First-principles data

- CdHg2S4Zn (010) surface (Cm, monoclinic), 4.1 Å thick: PBE ⟨dNN⟩ 2.388 Å, geometric slab thickness excluding atomic radii 2.779 Å, shortest nearest-neighbor distance 2.270 Å
- PdSSe (010) surface (Pca2_1, orthorhombic), 11.4 Å thick: HSE06 (remark: doubtful: the step to a band edge, which was taken from another method's bands, may not hold here) E_vac − E_VBM 5.52 eV